Calculations on HfSn2S5Se (#8) with rev-vdW-DF2 yield a calculated band gap of 0.40 eV. With PBEsol, we obtain for the TiGeO4(1 0 0) surface (#31) (4.4 Å thin film) an ionization energy of 6.63 eV. Calculations on Ba3PbTi4O12 (#107) with MACE-MPA-0 (machine-learned potential) yield a formation energy of -3.04 eV per atom. Calculations on a neutral C vacancy in Zr2CN (R-3m) (28-atom cell) with PBEsol yield a mean outward shift of the defect site's first shell of neighbours of 0.094 Å and a largest shift of a host atom of 0.096 Å. Calculations on an arsenic-for-silicon substitution (As_{Si}) (next to 2 Si, 3 Ti and 4 Zr) in ordered Zr0.5Ti0.5Si (#26) (1-in-16 replacement) with MACE-MPA-0 (machine-learned potential) yield a substitution energy of 0.15 eV. Calculations on the (110) surface of SrCaPCl (P4/mmm) (9.1 Å film) with MACE-MPA-0+D3(BJ) (machine-learned potential) yield a surface energy of 0.52 J/m². Calculations on a neutral arsenic-on-antimony antisite defect (As_{Sb}) (site 1 of 2) in ordered GaAs0.5Sb0.5 (#160) (supercell size: 32 atoms) with r2SCAN+D3(BJ)-ATM yield a density of states within about 0.4 eV of the Fermi level of 0.023 states/eV per atom. With PBE0@PBE, we obtain for a 2D sheet of BiSbTe3 (#12) (1-layer slab) a calculated smallest direct gap of 1.978 eV. Calculations on W substituting for Mo in a sheet of MoS2 (1 in 12) with PBE (remark: doubtful) yield a substitution energy of 0.19 eV. Calculations on W3MoSe5STe2 (#6) with PBE+D3(BJ) yield a calculated band gap of 0.57 eV. With PBE, we obtain for the (100) surface of ZrSiSe (P4/nmm) (3.6 Å film) (remark: doubtful: it includes the strain energy of another functional's geometry) a surface energy of 0.94 J/m². Calculations on the (001) surface of ZrGeO4 (I41/a) (13.2 Å film) with HSE06@PBE yield an electron affinity of 2.92 eV. With PBEsol, we obtain for a hafnium-for-zirconium substitution (Hf_{Zr}) in ordered Zr0.5Ti0.5Si2 (#22) (1-in-6 replacement) a substitution energy of 0.10 eV. With PBEsol, we obtain for the RuCoAl2(1 1 0) surface (#123) (10.3 Å thin film) a work function of 4.90 eV. With PBEsol, we obtain for a gallium-for-zinc substitution (Ga_{Zn}) in Nowotny–Juza lithium zinc phosphide (25% Ga-doped) (remark: doubtful) a change in volume per atom of 4.110 %. Calculations on the WZrSi2(0 1 0) surface (#26) (5.0 Å thin film) with r2SCAN+SOC yield a density of states within about 0.2 eV of the Fermi level of 0.412 states/eV per atom. With LDA, we obtain for a silver-for-gold substitution (Ag_{Au}) in Li2AuGe (#216) (1-in-8 replacement) a density of states within about 0.4 eV of the Fermi level of 0.246 states/eV per atom. Calculations on the Cs6O2ICl(11-20) surface (#187) (8.1 Å thin film) with PBE yield a surface energy of 0.06 J/m². Calculations on ordered Sn0.2Si0.3Ge0.5 (#44) with PBEsol yield a volume of 23.8 Å³ per atom. Calculations on the zinc-blende scandium nitride(1 1 0) surface (6.8 Å thin film) with r²SCAN yield a mean distance to the nearest neighbour of 2.035 Å, a distance between the film's outermost nuclei of 5.003 Å and a shortest distance between two atoms of 2.014 Å. Calculations on a neutral vacancy on the oxygen sublattice (V_{O}) (site 8 of 8) in Al2TaNbO8 (#8) (36 atoms per supercell, pure elements as reference) with r²SCAN yield a formation energy of 6.81 eV. With EAM (force field), we obtain for the Ta2WMo2(1 0 0) surface (#12) (6.5 Å thin film) a surface energy of 2.38 J/m². With PBEsol, we obtain for the AlCu(0 1 0) surface (#11) (8.1 Å thin film) a mean distance to the nearest neighbour of 2.449 Å, a distance between the film's outermost nuclei of 7.072 Å and a shortest distance between two atoms of 2.356 Å. With PBEsol, we obtain for a gold-for-ruthenium substitution (Au_{Ru}) in TaRu3 (#221) (1-in-24 replacement) (remark: doubtful: it includes the strain energy of another functional's geometry) a substitution energy of -0.03 eV.